First-principles data

HSE06 hybrid DFT gives SrSiO3 [Pm-3m] a calculated bandgap energy of 4.64 eV.
DFT (PBEsol) gives a (11-20) film of NiAuIn2 (about 8 Å thick) an average DOS within approximately ±0.2 eV of the Fermi level of 0.445 states/eV per atom.